Calculated properties

NiIrSn8 (space group C222)
functional: SevenNet-0 (machine-learned potential)
E_form: -0.2 eV per atom